Computed values

hexagonal ditungsten trinitride, no spin
functional: r²SCAN
ρ: 12.17 g/cm3
cohesive energy: 6.25 eV/atom
D(EF): 0.347 per eV per atom

CaHg2 (P6/mmm)
functional: the RPA on formation and cohesion (on PBEsol's orbitals)
RPA atomization energy per atom: 1.22 eV/atom
RPA formation energy: -0.49 eV/atom
observed: CaHg2 (phase not stated): formation enthalpy -169 kJ/mol, or -0.584 eV/atom (298 K, Knudsen effusion mass spectrometry)

Au4I3Cl (Cmm2)
functional: HSE
theoretical band gap: 2.12 eV

BaPo2 (I4/mcm)
functional: HSE
theoretical band gap: 0.46 eV

KTlAlF5 (P-6m2)
functional: r²SCAN
formation enthalpy: -3.17 eV/atom

Co3InSe4 (C2)
functional: r²SCAN
magnetic moment per atom: 0.00 μ_B/atom

Cs2CuPaSe4 (Fddd)
functional: r2SCAN+rVV10
ρ: 4.97 g/cm3
decomposition energy (negative if stable): 179 meV per atom
cohesive energy: 4.08 eV/atom

HfFeP (Pnma)
functional: r²SCAN
magnetic moment per atom: 0.00 μ_B/atom

Ni2Ga2S5 (P-3m1)
functional: r²SCAN
largest site-resolved magnetic moment: 1.33 μ_B
μ_0M_s: 0.00 T
lowest energy among non-FM spin configurations, referenced to FM: -185 meV per magnetic atom

Zr6NiTe2 (P-62m)
functional: r²SCAN
volume: 21.3 Å³ per atom

NaNi2O4 (C2/m)
functional: r²SCAN
remark: the magnetic order is undecided
largest site-resolved magnetic moment: 0.48 μ_B
μ_0M_s: 0.00 T
Fermi-level spin polarization magnitude: 0.0 %
lowest energy among non-FM spin configurations, referenced to FM: -2 meV per magnetic atom

CuZnGaS3 (C222)
functional: r²SCAN
volume: 18.9 Å³ per atom

chromium(II) sulfide (P4/nmm)
functional: r2SCANh
magnetic moment per atom: 0.00 μ_B/atom

Mn2OCl2 (Fdd2), transition: Néel
functional: r2SCAN fit to orders, Monte Carlo
Néel temperature TN from a fit to the energies of magnetic orderings: 161 K

Li2BaTe2 (P-3m1)
functional: HSEsol
theoretical band gap: 2.76 eV

bismuth nickel manganese oxide (R3)
functional: r2SCAN+U fit to orders
magnon bandwidth from energy mapping: 104 meV
θCW (fit to energies of magnetic configurations): 194 K
Dsw (energy-mapping method): 86 meV Å²
observed: Bi2NiMnO6 (monoclinic double perovskite, C2): Curie-Weiss temperature 140 K (ceramic, approximate, at 10 kOe)